HSE06 predicts that N_{O} in rutile GeO₂ (charge 0, spin 1/2, about C2v symmetry, nucleus: O with 3 Ge at 1.86 to 1.91 Å, 2.89 Å from the atom with the most spin, mean of 2 alike) has an isotropic ¹⁷O HFCC of 2.63 MHz, an anisotropic ¹⁷O hyperfine coupling constant b (A∥ = a + 2b) of 0.25 MHz, a ¹⁷O CQ of 7.85 MHz, an asymmetry parameter η of 0.17, a Voronoi spin population of the atom of -0.003 electrons and a net p-electron spin within the atom's projector augmented-wave sphere of -0.003 electrons. DD-r2SCAN gives a vanadium atom occupying a Si lattice site in 4H-SiC (Si_k site, net magnetic moment 0 μB when the charge is +1 and 1 μB when it is 0) a mass-weighted displacement ΔQ between charge states +1 and 0 of 0.60 amu^½ Å and a largest atomic displacement between the +1 and 0 charge states of 0.06 Å. transition-state theory on HSE06-D3(BJ)//r2SCAN+rVV10 gives the reaction O-H* + MoO2Cl2 → O-MoO2Cl* + HCl at a full inhibitor layer of acetylacetone (enol) (bound by Hacac + OH* → C5H7O2* + H2O; 3.3 per nm²) on amorphous HfO₂ with 6.7 OH/nm² (A = 1.19 nm², P = 10 Pa) (remark: not checked against measurements; from a constrained structure, not a true saddle; one patch of a glass that a learned potential made; with estimated vibrations) a log₁₀ of the net reaction rate per surface site (s⁻¹) at 250 °C, side reactions ignored of -2.5, a log₁₀ of the net reaction rate per surface site (s⁻¹) at 400 °C, side reactions ignored of -2.2 and a log₁₀ of the net reaction rate per surface site (s⁻¹) at 550 °C, side reactions ignored of -1.9. DD-PBE0 predicts that a-InGaZnO₄ with interstitial H (model 6 (168 atoms/cell)) (remark: a learned potential made the glass; the activation energy is too high, to judge by measurements) has a long-range migration barrier from the lowest-energy site, charge state +1 of 1.39 eV. transition-state theory on optB88-vdW//r2SCAN+rVV10 (no better than guessing on published processes) gives the initial uptake of RuO4 with no inhibitor on bare Pt(111) versus amorphous SiO2 with 4.1 OH per nm² (precursor at 10 Pa) (remark: r2SCAN+rVV10 missed its lab check on sticking probabilities; first steps on ideal surfaces, not a film's selectivity; one patch of a glass that a learned potential made; the limits are for a further step that takes 1 s or no time; the slab has a lower form; this approach missed its lab check on selectivity; uptake on Pt(111) may be too high) a lower bound on log10(r_uptake on Pt(111) / r_uptake on SiO₂) at 150 °C of 10.1, a lower bound on log10(r_uptake on Pt(111) / r_uptake on SiO₂) at 250 °C of 9.0, a lower bound on log10(r_uptake on Pt(111) / r_uptake on SiO₂) at 350 °C of 4.0, an upper bound on log10 of the uptake-rate ratio, Pt(111) to SiO₂, at 150 °C of 22.2, an upper bound on log10 of the uptake-rate ratio, Pt(111) to SiO₂, at 250 °C of 21.1 and an upper bound on log10 of the uptake-rate ratio, Pt(111) to SiO₂, at 350 °C of 20.3. harmonic transition-state theory on r2SCAN+rVV10//rev-vdW-DF2 predicts that splitting of chemisorbed MoOI₃ into adsorbed MoOI₂ and an iodine adatom on Si-terminated Mo₃Si(110) (remark: the same calculation in rev-vdW-DF2 missed its lab check on barriers) has a base-10 logarithm of the forward reaction rate constant in s⁻¹ at 200 °C of 9.6, a base-10 logarithm of the forward reaction rate constant in s⁻¹ at 300 °C of 10.1, a base-10 logarithm of the forward reaction rate constant in s⁻¹ at 400 °C of 10.5 and a 300 °C reverse rate constant per site at unit coverages, log10(k/s⁻¹) of 7.7. HSE06 gives Tiᵢ in c-Si (charge +2, spin 1, about C3v symmetry, nucleus: Si with 4 Si at 2.34 to 2.36 Å, 4.82 Å from the atom with the most spin, mean of 3 alike) (remark: the isotropic part lacks core polarization) a ²⁹Si isotropic hyperfine coupling constant of -11.7 MHz and an anisotropic HF interaction constant b for ²⁹Si (defined by A∥ = a + 2b) of -0.73 MHz. transition-state theory on optB88-vdW//r2SCAN+rVV10 gives the reaction HfCp(NMe2)3 → C11H22HfN3* + H* (by C-H scission; HfCp(NMe2)3 = (cyclopentadienyl)tris(dimethylamido)hafnium) at a full inhibitor layer of trimethoxy(phenyl)silane (bound by SiPh(OMe)3 → SiC9H13O3* + ½ H2; 1.3 per nm²) on bare W(110) slab (A = 1.48 nm², P = 10 Pa) (remark: not checked against measurements; other bonds change too; with estimated vibrations) a log10 of the reverse rate constant in s⁻¹ at 250 °C of 1.2. r2SCAN-D4//ωB97X-D3(BJ) gives the exchange reaction MoF₆(g) + BCl₃(g) → MoClF₅(g) + BCl₂F(g) (remark: not checked against measurements) a ΔHr(T = 298 K) of -32.4 kJ/mol. transition-state theory on r2SCAN+rVV10 gives MoOF4 adsorbed on a full inhibitor layer of acetic acid (bound by AcOH + OH* → C2H3O2* + H2O; 3.4 per nm²), less one molecule per cell, on amorphous SiO2 with 4.1 OH per nm² (1.45 nm² cell, gas at 10 Pa) (remark: not checked against measurements; one patch of a glass that a learned potential made; the slab has a lower form; with estimated vibrations) a log10 θ_mol,eq (fractional, non-reactive) at 400 °C of -5.6. RPBE//rev-vdW-DF2 gives the reaction SiCl3I* → SiCl2I* + Cl* on Si-terminated C49-TiSi2(021) (axes a < c < b) (remark: the reactant is unbound in this method, so this means little) an ETS − EIS, with the adsorbed reactant as initial state of 0.89 eV. r2SCAN+rVV10 with HSE06 band edges predicts that P_{W} in 2H-WS₂ in P6₃/mmc (remark: this method missed its lab check) has a (0/1-) level relative to the valence band maximum of 0.40 eV and a (0/1-) level's depth below the conduction band minimum of 1.18 eV. a collision-limit estimate on PBE0-D3(BJ) gives the gas-phase reaction In(NH2)(NMe2)2 → In(NMe2)2 + NH2 (remark: not checked against measurements) an upper-bound log10 k(p→∞) at 200 °C, with k in s⁻¹ of -12.7, an upper-bound log10 k(p→∞) at 300 °C, with k in s⁻¹ of -7.4 and an upper-bound log10 k(p→∞) at 400 °C, with k in s⁻¹ of -3.7. PBEsol on HSE06 geometries predicts that a nearest-neighbor Va_{Si}–P_{Ge} pair in zincblende Si₀.₅Ge₀.₅ in F-43m (an ordered alloy, charge -1, spin 1, about C3v symmetry, nucleus: Ge with 3 Si at 2.41 to 2.43 Å, with the most spin, mean of 3 alike) (remark: the ground state is unsure; the isotropic part lacks core polarization) has a ⁷³Ge Fermi contact hyperfine interaction of -89.1 MHz and a uniaxial part (A∥ − A_iso)/2 of the Ge-73 hyperfine tensor of -4.57 MHz. ωB97M-V without VV10//ωB97X-D3(BJ) gives gaseous Si(CF3)F (name: fluoro(trifluoromethyl)silicon) a magnitude of the dipole moment of 2.11 D. RPBE//rev-vdW-DF2 gives CH4 adsorbed on Mo(321) (remark: the same calculation in rev-vdW-DF2 missed its lab check) a surface binding energy of the adsorbate, Eb (negative if bound) of 0.11 eV.